Calculated properties

We ran HSE06 ΔSCF on r2SCAN geometries on a Ga atom (with a share of the trapped electrons; neighbours O at 1.86, 1.89 and 2.14 Å; nearest metal Zn at 2.49 Å; 1.63 Å from the defect) at an O vacancy (charge 0; the missing O was bonded to 1 In, 1 Ga and 2 Zn; nearest metals Ga at 1.6 Å, Zn at 1.9 Å, Zn at 2.5 Å, In at 2.5 Å and Ga at 3.5 Å) in amorphous InGaZnO4 cooled from the melt at 3 K/ps (remark: not checked against measurements; a learned potential made the glass) and found that its Ga 2p core-level shift (CLS) from the mean Ga binding energy in the pristine film is -0.99 eV.